PBEsol gives Ti3O5 [C2/m] a density of 4.37 g/cm³, an energy above competing phases of 3 meV/atom and a states at Fermi level of 0.37 per eV per atom. In experiments on Ti3O5 (C2/m), the density is 4.21 g/cm³ (298 K).
r2SCAN gives PbZnIn₂O₆ [R3] a density of 7.91 g/cm³, an energy above competing phases of 32 meV/atom and a cohesive energy of 4.10 eV/atom.